DFT results

binary-encounter-Bethe (BEB) theory on Hartree-Fock orbitals with an ωB97M-V threshold gives gaseous GeCl(OEt) (name: chloro(ethoxo)germanium) (remark: not checked against measurements) a total electron ionization (EI) cross-section maximum of 12.9 Å² and a peak position of the electron-impact ionization cross section of 74 eV.

hybrid DFT (HSE06) predicts that the polar Pca2₁ phase of ZrO$_2$ with 9.38 cat.% Be and compensating vacancies on 4.69% of O sites (stress-free, Zr$_{29}$Be$_3$O$_{61}$ SQS supercell, one configuration) (remark: not checked against measurements; a more distorted form of the stress-free polar phase is lower) has a VRH bulk modulus of 192 GPa and a modulus of rigidity (Hill average) of 85 GPa.

PBE0-D3(BJ) gives the gas-phase reaction Al(acac)3 → Al(acac)2 + acac (acac: acetylacetonato) (remark: not checked against measurements) a reaction enthalpy for bond cleavage at 298 K of 406.0 kJ mol⁻¹ and a ΔS(298 K, 1 bar) for the reaction of 212 J/(mol K).

HSE06 on r2SCAN geometries predicts that germanium on the phosphorus sublattice at the P-core 30° Shockley partial dislocation in InP (space group F$\bar{4}$3m) (Burgers vector 1/6⟨112⟩, line along ⟨110⟩, glide plane (111), core structure: glide set, with its core atoms paired along the line, one defect per 16.7 Å of line) (remark: the same calculation in r2SCAN missed its lab check in Si; includes the potential of a charged line, which depends on the cell) has a defect–dislocation binding energy for q = -1, positive for attraction of 0.65 eV.

DFT (r2SCAN) gives an O atom (bonded to 3 In and 1 Zn; 3.64 Å from the defect) at an O vacancy (charge 0; the missing O was bonded to 2 In and 1 Zn; nearest metals In at 1.7 Å, In at 1.9 Å, Zn at 2.1 Å, In at 3.4 Å and In at 3.5 Å) in a-In–Ga–Zn–O with cation ratio In:Ga:Zn = 10:1:1 (remark: such values missed their lab check; a learned potential made the glass; it may ionize in a larger cell) a NQCC C_Q for ¹⁷O of 1.93 MHz and an EFG asymmetry parameter η of 0.37.

harmonic transition-state theory on rev-vdW-DF2 gives CCHCHCCCHO* + O* -> CCHCHCCCO* + OH* on Ir (211) (remark: this method missed its lab check on barriers) a log10 of the forward reaction rate per site in s⁻¹ at unit coverages and 200 °C of -3.3, a log10 of the forward reaction rate per site in s⁻¹ at unit coverages and 300 °C of -0.5, a log10 of the forward reaction rate per site in s⁻¹ at unit coverages and 400 °C of 1.5 and a log10 of the reverse rate constant in s⁻¹ at 300 °C, per site at unit coverages of 0.1.

r2SCAN+rVV10 on r2SCAN geometries predicts that Co interstitial in a-GeSe$_2$ (energetically preferred site of each cell, arithmetic mean over cells) (remark: not checked against measurements; a learned potential made the glass; the guest binds to a flaw of the glass in some cells; inside a band) has a (+2/+1) level relative to the valence band maximum of -0.03 eV and a (+1/0) level relative to the valence band maximum of -0.03 eV.

LAK predicts that Y2MgGe2 (space group P4/mbm) (r2SCAN structure) has a specific Sharvin conductance, (001) plane of 0.262 ×10¹⁵ S/m², a specific Sharvin conductance, (100) plane of 0.176 ×10¹⁵ S/m², a specific Sharvin conductance, (110) plane of 0.166 ×10¹⁵ S/m², a specific Sharvin conductance, (101) plane of 0.253 ×10¹⁵ S/m² and a specific Sharvin conductance, (111) plane of 0.243 ×10¹⁵ S/m².

scalar-relativistic r2SCAN predicts that the isolated neutral F–Ta diatomic system (in the lowest electronic state located) has an E$_{HOMO}$ at R = 1.1 Å of -4.13 eV, an E$_{HOMO}$ at R = 1.2 Å of -3.97 eV, an E$_{HOMO}$ at R = 1.3 Å of -3.97 eV, an E$_{HOMO}$ at R = 1.4 Å of -4.06 eV and an E$_{HOMO}$ at R = 1.5 Å of -4.21 eV.

r2SCAN molecular dynamics predicts that one impact of a neutral 5 eV Cl atom on clean (100) surface of silicon with buckled dimers in a p(2×2) arrangement (incident along the normal, on a line that passes 1.79 Å from Si at the top and 0.84 Å from Si 1.4 Å below the top, slab at 0 K) (remark: one trajectory, not a mean) has a kinetic energy of the retained atoms at the end of the 257 fs run of 4.45 eV, a ΔE$_{pot}$(t$_{end}$ = 257 fs) of -0.21 eV and an energy lost to the surrounding solid (modeled as damping) by the end of the simulation at 257 fs of 0.71 eV.

ωB97M-V without VV10//ωB97X-D3(BJ) predicts that gaseous MoH2F3 (name: trifluorodihydridomolybdenum) (remark: not checked against measurements) has an average static electronic dipole polarizability of 6.18 Å³.

binary-encounter-Bethe (BEB) theory on Hartree-Fock orbitals with an ωB97M-V threshold gives gaseous AsH2Et (name: ethylarsine) (remark: not checked against measurements) a total ionization cross section at an incident electron energy of 70 eV of 10.3 Å², a total ionization cross section at an incident electron energy of 100 eV of 9.73 Å², a total ionization cross section at an incident electron energy of 200 eV of 7.42 Å², a total ionization cross section at an incident electron energy of 500 eV of 4.21 Å² and a total ionization cross section at an incident electron energy of 1000 eV of 2.52 Å².

DFT (r2SCAN) gives a free-standing (111) slab, 0.78 nm thick, of AlIr (space group Pm$\bar{3}$m) (9 atomic layers, Al-terminated on both sides, T = 300 K, transport along [10$\bar{1}$]) (remark: not checked against measurements) a ballistic conductance per unit width of 6.35 G₀/nm, a ballistic conductance per unit area of 0.632 ×10¹⁵ S/m², a ratio of ballistic conductance per cross-sectional area to that of the bulk of 2.07 and a bulk-normalized conductivity (CRTA, same τ as bulk) of 1.75.

scalar-relativistic CCSD(T) predicts that the isolated neutral As–Mo diatomic system (lowest-energy electronic solution found, vs. two non-interacting atoms) (remark: not checked against measurements) has an interaction energy at a separation of 0.45 Å of 2939.8 eV, an interaction energy at a separation of 0.5 Å of 2154.4 eV, an interaction energy at a separation of 0.6 Å of 1133.3 eV, an interaction energy at a separation of 0.7 Å of 644.4 eV, an interaction energy at a separation of 0.8 Å of 392.7 eV and an interaction energy at a separation of 0.9 Å of 249.4 eV.

B3LYP-D4/C-PCM predicts that the third transition state in the aqueous cleavage of the Ge-N bond of Ge(OH)3-NH2 (a cluster model of the oxidised surface of a nitride of Ge) by H2O2 (keeping its O-O bond) (3 further explicit waters, etchant at 1 mol/L, associative path; at this point: 3 H transfers) has a Ge-N bond distance (bond to the leaving group) of 2.065 Å and an absolute value of the imaginary frequency of 674 1/cm.

rev-vdW-DF2//r2SCAN+rVV10 predicts that the reaction CH3Cl(g) → CH3* + Cl* (dissociative adsorption; CH3 goes to the C atom and Cl to the Si atom) at an atom of a step's edge and a top atom bonded to it (bare C and bare Si) on stepped 4H-SiC(0001) surface with bilayer steps, H-terminated except at the reaction site (2.62 nm² slab cell) (remark: not checked against measurements) has an adsorption energy before reaction (negative if bound) of -0.74 eV and an energy of the product relative to the separated reactants of -3.53 eV.